## bare Cu(111) surface, ordered monolayer of the carboxylic acid C5H10O2 (R-COOH → RCOO* + ½ H2, R = butyl), 4.55 molecules per nm², 1 per cell
rev-vdW-DF2 results
number of gauche bonds in the tails: 0 per cell
mean number of bonds to the surface: 2 per molecule
mean bond length from the molecule's O to the surface's Cu: 1.99 Å